Calculated properties

formula; case; functional; remark; result
ZrS2-supported HfSSe layer (S-Hf-Se bottom to top) under the AbC AcB → AbC BaC sliding transition; sites lettered from the bottom, anions in capitals, strained to a common lattice; optB86b-vdW; not checked against measurements; "lattice constant 3.662 Å; change in the electrostatic potential step (vacuum above minus below) -71.4 mV; switchable 2D polarization (half the magnitude of the change in the vertical dipole per area) 0.316 pC/m"
bilayer of GaSe-type GaInS2 (S-In-Ga-S from the bottom) on SnS2 sliding from AbC AbbA to AbC BccB stacking; sites lettered from the bottom, anions in capitals, strained to a common lattice; DFT (LDA); not checked against measurements; "lattice constant 3.640 Å; change in the electrostatic potential step (vacuum above minus below) -3.2 mV; switchable 2D polarization (half the magnitude of the change in the vertical dipole per area) 0.014 pC/m; sliding barrier (out of AbC BccB stacking) 17.21 meV per unit cell; sliding barrier per area (out of AbC BccB stacking) 1.500 meV/Å²; sliding barrier (out of AbC AbbA stacking) 16.59 meV per unit cell"
two-layer WSSe stack with atomic planes Se, W, S, S, W, Se from bottom to top, under interlayer sliding from AbA BcB into AbA CaC stacking; at +4% biaxial strain, sites lettered from the bottom, anions in capitals; DFT (LDA); not checked against measurements; "lattice constant (fixed at the lone layer's with this strain) 3.319 Å; change in the electrostatic potential step (vacuum above minus below) 218.0 mV; switchable 2D polarization (half the magnitude of the change in the vertical dipole per area) 0.965 pC/m; sliding barrier 21.44 meV per unit cell; sliding barrier per area 2.248 meV/Å²; peak interlayer shear stress 601 MPa"
parallel AlS bilayer (GaSe prototype) translating from AbbA BccB to AbbA CaaC stacking; sites lettered from the bottom, anions in capitals; r2SCAN+rVV10; -; lattice constant (fixed at the lone layer's) 3.557 Å
CuInP2S6-type CuGaP2S6 monolayer; relaxed from a polar start, dipole pointing up; DFT (r2SCAN); "not checked against measurements; another form is lower than the polar one"; "lattice constant 5.999 Å; thickness between its outer atomic planes 3.26 Å; out-of-plane 2D polarization (positive upward) 4.27 pC/m; electrostatic potential step (vacuum above minus below) 0.482 V"
6-layer MoS2 film with stacking AbA BcB CaC BcB CaC AbA, lettered from the bottom; sites lettered from the bottom, anions in capitals; optB86b-vdW; not checked against measurements; "lattice constant (fixed at the lone layer's) 3.161 Å; electrostatic potential step (vacuum above minus below) -178.0 mV; out-of-plane 2D polarization (positive upward) -1.576 pC/m"
CuInP2S6-type AgAlP2S6 monolayer; relaxed from a polar start, dipole pointing up; DFT (LDA); "not checked against measurements; it has no polar well"; "lattice constant 5.921 Å; thickness between its outer atomic planes 3.21 Å; electrostatic potential step (vacuum above minus below) 0.000 V"
HfS2-supported HfSSe layer (S-Hf-Se bottom to top) under the AbC AcB → AbC BaC sliding transition; sites lettered from the bottom, anions in capitals, strained to a common lattice; optB86b-vdW; not checked against measurements; "lattice constant 3.640 Å; change in the electrostatic potential step (vacuum above minus below) -72.7 mV; switchable 2D polarization (half the magnitude of the change in the vertical dipole per area) 0.322 pC/m"
bilayer of GaSe-type Ga2SSe (S-Ga-Ga-Se from the bottom) on H-MoTe2 sliding from AbA BccB to AbA CaaC stacking; sites lettered from the bottom, anions in capitals, strained to a common lattice; optB86b-vdW; not checked against measurements; "lattice constant 3.596 Å; change in the electrostatic potential step (vacuum above minus below) 71.4 mV; switchable 2D polarization (half the magnitude of the change in the vertical dipole per area) 0.316 pC/m"
parallel bilayer of GaSe-type AlSe on PtSe2 sliding from AbC AbbA to AbC BccB stacking; sites lettered from the bottom, anions in capitals, strained to a common lattice; optB86b-vdW; not checked against measurements; "lattice constant 3.730 Å; change in the electrostatic potential step (vacuum above minus below) -106.6 mV; switchable 2D polarization (half the magnitude of the change in the vertical dipole per area) 0.472 pC/m"
bilayer of GaSe-type GaInSe2 (Se-Ga-In-Se from the bottom) on GaSe-type GaInSe2 (Se-In-Ga-Se from the bottom) sliding from AbbA BccB to AbbA CaaC stacking; sites lettered from the bottom, anions in capitals; r2SCAN+rVV10; not checked against measurements; "lattice constant (fixed at the lone layer's) 3.873 Å; magnitude of the electrostatic potential step across a lone GaSe-type GaInSe2 layer on this lattice 0.255 V; change in the electrostatic potential step (vacuum above minus below) 32.0 mV; switchable 2D polarization (half the magnitude of the change in the vertical dipole per area) 0.142 pC/m; interlayer binding energy 14.71 meV/Å²; sliding barrier 17.23 meV per unit cell"
parallel bilayer of GaSe-type InS on ZrSe2 sliding from AbC AbbA to AbC BccB stacking; sites lettered from the bottom, anions in capitals, strained to a common lattice; r2SCAN+rVV10; not checked against measurements; "lattice constant 3.824 Å; biaxial strain of the ZrSe2 layer 0.86 %; biaxial strain of the GaSe-type InS layer -0.83 %; change in the electrostatic potential step (vacuum above minus below) -35.8 mV; switchable 2D polarization (half the magnitude of the change in the vertical dipole per area) 0.159 pC/m; interlayer binding energy (in AbC AbbA stacking) 16.14 meV/Å²"
a CuInP2S6-type monolayer of CuInP2Se6; at -4% biaxial strain, relaxed from a polar start, dipole pointing down; r2SCAN+rVV10; "not checked against measurements; it has no polar well"; "lattice constant 6.159 Å; thickness between its outer atomic planes 3.49 Å; electrostatic potential step (vacuum above minus below) -0.008 V; mean in-plane 2D stress (positive if tensile) -3.24 N/m"
SnSSe (S-Sn-Se from the bottom) on PtSe2 bilayer sliding from AbC AbC to AbC BcA stacking; sites lettered from the bottom, anions in capitals, strained to a common lattice; optB86b-vdW; not checked against measurements; "lattice constant 3.729 Å; change in the electrostatic potential step (vacuum above minus below) -44.1 mV; switchable 2D polarization (half the magnitude of the change in the vertical dipole per area) 0.195 pC/m"
CuInP2S6-type AgBiP2Se6 monolayer; relaxed from a polar start, dipole pointing up; DFT (r2SCAN); "not checked against measurements; it has no polar well"; "lattice constant 6.710 Å; thickness between its outer atomic planes 3.58 Å; electrostatic potential step (vacuum above minus below) 0.027 V"
SnSSe (S-Sn-Se from the bottom) on ZrSe2 bilayer sliding from AbC AbC to AbC BcA stacking; sites lettered from the bottom, anions in capitals, strained to a common lattice; DFT (LDA); not checked against measurements; lattice constant 3.702 Å
a parallel bilayer of MoSi2N4 sliding from AbBcBbA BcCaCcB to AbBcBbA CaAbAaC stacking; under a vertical pressure of 8 GPa, sites lettered from the bottom, anions in capitals; optB86b-vdW; not checked against measurements; "lattice constant (fixed at the lone layer's) 2.903 Å; change in the electrostatic potential step (vacuum above minus below) -718.6 mV; switchable 2D polarization (half the magnitude of the change in the vertical dipole per area) 3.181 pC/m; peak interlayer shear stress 1561 MPa; 2D elastic constant C11 of one layer 539.1 N/m; 2D elastic constant C12 of one layer 155.6 N/m"
an α-In2Se3-type monolayer of GaInSSe2 (Se-Ga-S-In-Se from the bottom); relaxed from a polar start, fourfold metal below and sixfold above; DFT (PBEsol); not checked against measurements; "lattice constant 3.871 Å; thickness between its outer atomic planes 6.28 Å; height of the middle anion above the metals' mean 0.301 Å; out-of-plane 2D polarization (positive upward) -12.45 pC/m; electrostatic potential step (vacuum above minus below) -1.406 V"
parallel bilayer of CdI2-type ZnCl2 on PtS2 sliding from AbC AbC to AbC BcA stacking; sites lettered from the bottom, anions in capitals, strained to a common lattice; DFT (LDA); not checked against measurements; "lattice constant 3.499 Å; change in the electrostatic potential step (vacuum above minus below) -93.7 mV; switchable 2D polarization (half the magnitude of the change in the vertical dipole per area) 0.415 pC/m; sliding barrier (out of AbC BcA stacking) 13.32 meV per unit cell; sliding barrier per area (out of AbC BcA stacking) 1.256 meV/Å²; sliding barrier (out of AbC AbC stacking) 12.36 meV per unit cell"
α-In2Se3-type monolayer of Ga2S2Se (S-Ga-Se-Ga-S from the bottom); relaxed from a polar start, fourfold metal below and sixfold above; DFT (PBEsol); not checked against measurements; "lattice constant 3.635 Å; thickness between its outer atomic planes 6.11 Å; height of the middle anion above the metals' mean 0.352 Å; out-of-plane 2D polarization (positive upward) -11.68 pC/m; electrostatic potential step (vacuum above minus below) -1.319 V"
α-In2Se3-type monolayer Ga2SeTe2 (Se-Ga-Te-Ga-Te, bottom to top); relaxed from a polar start, fourfold metal below and sixfold above; DFT (PBEsol); "not checked against measurements; another form is lower than the polar one"; lattice constant 3.937 Å
α-In2Se3-type monolayer of GaInSe2Te with Se-Ga-Te-In-Se stacking from the bottom; relaxed from a polar start, fourfold metal below and sixfold above; DFT (PBEsol); not checked against measurements; lattice constant 3.988 Å
bilayer of H-WSTe (Te-W-S from the bottom) on H-WSTe (S-W-Te from the bottom) sliding from AbA BaB to AbA CbC stacking; sites lettered from the bottom, anions in capitals; r2SCAN+rVV10; not checked against measurements; "lattice constant (fixed at the lone layer's) 3.350 Å; magnitude of the electrostatic potential step across a lone H-WSTe layer on this lattice 1.459 V; interlayer binding energy (in AbA BaB stacking) 23.41 meV/Å²; sliding barrier (out of AbA BaB stacking) 43.74 meV per unit cell; sliding barrier per area (out of AbA BaB stacking) 4.501 meV/Å²; sliding barrier (out of AbA CbC stacking) 0.29 meV per unit cell"
antiparallel vdW heterojunction of 1L MgCl2 on 1L PtS2 during interlayer slip from AbC-AcB to AbC-BaC; sites lettered from the bottom, anions in capitals, strained to a common lattice; rev-vdW-DF2; not checked against measurements; "lattice constant 3.574 Å; change in the electrostatic potential step (vacuum above minus below) -55.8 mV; switchable 2D polarization (half the magnitude of the change in the vertical dipole per area) 0.247 pC/m; peak interlayer shear stress (out of AbC AcB stacking) 286 MPa"